r²SCAN+rVV10 with HSE06 band edges predicts that the cubic ZnS(110)/tetragonal CuAlS2(110) interface, fit 3 has a valence offset (film less substrate) of -0.724 eV and a conduction offset (film less substrate) of -0.456 eV.
r²SCAN+rVV10 with HSE06 band edges predicts that the cubic SrO(100)/rhombohedral LiCoO2(0001) interface, fit 2 has a valence offset (film less substrate) of 0.0390 eV and a conduction offset (film less substrate) of 0.561 eV.
r²SCAN+rVV10 with HSE06 band edges gives P42/mnm ZnF2(100) on P42/ncm AuI(001), fit 2 a valence offset (film less substrate) of -5.18 eV and a conduction offset (film less substrate) of -1.12 eV.
r²SCAN+rVV10 with HSE06 band edges predicts that the B3 AlSb(111)B/hexagonal SrCuAs(0001) interface, fit 2 has a valence offset (film less substrate) of -0.471 eV and a conduction offset (film less substrate) of 0.558 eV.